Simulation summary

DFT (r2SCAN) predicts that hcp Ru(0001) on both sides of 3.5 C atoms per nm² (bottom-to-top order, close-packed directions parallel) (remark: an idealized interface) has a mean Bader charge of the interlayer's C atoms of -0.89 e and a closest C-Ru approach of 2.02 Å.